First-principles data

Formula  System  Method  Remark  Si 2p XPS chemical shift from the mean binding energy inside the defect-free silicon [eV]
SiO2 on Si(001) under 1.5% biaxial compression  Si atom (bonded to 1 H at 1.58 Å and 3 Si at 2.30 to 2.33 Å; bonded to the added H; 7.5 Å into the Si from the interface) at interstitial H (charge +1; 8.1 Å into the Si from the interface) in a stack  HSE06 ΔSCF  atoms' shifts narrowly missed their lab check; one small model of the interface; the frozen core made Si's shifts 12% too large in test molecules  1.06